- the gas-phase dissociation RuI(CO)4 → RuI(CO)3 + CO: ωB97M-V//ωB97X-D3(BJ) (remark: not checked against measurements) 0 K bond dissociation energy 0.98 eV
- Ni(cyclo[C(CHCH$_3$)CHCHCHCH])* dissociation on Si-terminated NiSi$_2$(111) (forming Ni* + cyclo[C(CHCH$_3$)CHCHCHCH]*): rev-vdW-DF2 Ni–C distance in the transition state, breaking bond 2.65 Å, rigid-slab imaginary frequency at the first-order saddle point, given as a positive number 40 1/cm, transition-state net Bader charge of the adsorbate -1.20 e, zero-point vibrational energy correction to the forward reaction barrier -0.01 eV
- zinc-blende InP (space group F-43m), Rh on In's site: r2SCAN+rVV10 with HSE06 band edges lowest thermodynamically stable charge state -1 e
- HBr on unpassivated, bare Cu(111), molecular adsorption, coverage 1.14 nm⁻²: r2SCAN+rVV10 (remark: at best metastable, as a reacted form is lower in r2SCAN+rVV10) adsorbate net charge from Bader analysis 0.03 e, ΔΦ$_{ads}$ -0.36 eV
- OH-covered wurtzite CoO(0001) (5.7 bridging OH/nm²) as a model for the native oxide on Co, reaction MoCl5 → MoCl5* (between the inhibitors) at a full inhibitor layer of aniline (bound by aniline + OH* → C6H6N* + H2O; 3.6 per nm²), slab cell with a surface area of 1.40 nm²: rev-vdW-DF2//r2SCAN+rVV10 (remark: not checked against measurements; this method nearly closes the oxide's gap) ΔE, separated reactants → adsorbed products -2.46 eV
- zinc blende gallium phosphide (space group F-43m, #216), hydrogen interstitial, S = 1/2 center, net charge 0, symmetry ~C3v: PBEsol on HSE06 geometries (remark: this charge is never the stable one) sum of Ga atomic spin populations 0.45 electrons, sum of H atomic spin populations 0.18 electrons, sum of P atomic spin populations 0.38 electrons
- amorphous HfO$_2$ with 6.7×10¹⁴ OH/cm², reaction O-H* + HfCp(NMe2)3 → O-Hf(C5H5)(NMe2)2* + HNMe2 (HfCp(NMe2)3 = (cyclopentadienyl)tris(dimethylamido)hafnium) at a full inhibitor layer of methanethiol (bound by MeSH + OH* → CH3S* + H2O; 3.3 per nm²), slab cell with a surface area of 1.19 nm²: r2SCAN+rVV10 (remark: not checked against measurements; one patch of a glass that a learned potential made) ΔE$_r$ for non-interacting reactants going to non-interacting products -0.52 eV
- rutile SnO$_2$(110) fluorinated to a coverage of 9.3 F atoms/nm², top Sn atom (originally bonded to 5 O and 1 F) carrying 1 Cl (the surface has 1 F fewer), A = 1.29 nm² per surface cell: r2SCAN+rVV10 (remark: sensitive to the slab's thickness) Bader charge q of the tin atom 2.50 e, Δz(Sn), outward positive 0.05 Å, shortest Sn–surface bond length 2.10 Å, number of bonds anchoring the tin atom to the surface that remain 5
- transition state for NH$_3$ + Si(OCH$_3$)(OSiH$_3$)$_3$ → CH$_3$OH + Si(NH$_2$)(OSiH$_3$)$_3$ in the gas phase, singlet path; second reactant: a molecular model of a methoxy group; surface modeled: silica: ωB97X-D3(BJ) d(Si–N) of the forming bond 1.88 Å, Mayer bond order of the forming Si-N bond 0.81
- the reaction Ir(acac)2* + H* → Ir(acac)* + Hacac* on Si-terminated IrSi(011) (axes b < a < c), Hacac: acetylacetone (enol), acac: acetylacetonate: RPBE//rev-vdW-DF2 (remark: a much lower path may exist; only an estimate, as no saddle converged) activation energy relative to the separately adsorbed reactants 1.58 eV
- bare Mo(110) surface, reaction MoO2Cl2 → MoOCl2* + O* at a full inhibitor layer of phenol (bound by phenol → C6H5O* + ½ H2; 2.6 per nm²), at a gas pressure of 10 Pa, in a 1.54 nm² simulation cell: transition-state theory on rev-vdW-DF2//r2SCAN+rVV10 (remark: not checked against measurements; from a constrained structure, not a true saddle; with estimated vibrations) Arrhenius activation energy for reaction from the adsorbed state (400 °C) 0.20 eV, log10 of the first-order rate constant for reaction of the adsorbed species, in s⁻¹, at 400 °C 11.7, log10 of the backward rate constant (s⁻¹) at 400 °C 7.3, log10 of the forward rate per site in s⁻¹ at 400 °C, ignoring the reverse reaction 1.5
- normal-density amorphous SiO$_2$ generated by bond switching, one H2 molecule: transition-state theory on r2SCAN+rVV10 (remark: this method missed its lab check on average over such films; the glass is a bond-switching model; uncertain by an order of magnitude or more; this model of silica is too open, and so too permeable; in some cells what the saddle joins is unconfirmed) 5-cell median of log₁₀ permeability at 25 °C in the dilute limit, with permeability in mol·m/(m²·s·Pa) -16.7, 5-cell median of log₁₀ permeability at 200 °C in the dilute limit, with permeability in mol·m/(m²·s·Pa) -15.3, 5-cell median of log₁₀ permeability at 400 °C in the dilute limit, with permeability in mol·m/(m²·s·Pa) -14.6, 5-cell median of log₁₀ permeability at 900 °C in the dilute limit, with permeability in mol·m/(m²·s·Pa) -13.7